Simulation summary

formula; case; theory; H–I distance (bond formed in the reaction) [Å]; MBO(H–I) for the bond formed during the reaction
transition state for the protolysis reaction TaI₅ + HN(CH₃)₂ → Ta(N(CH₃)₂)I4 + HI in the gas phase; singlet path, step 2 of 2; ωB97X-D3(BJ); 1.79; 0.75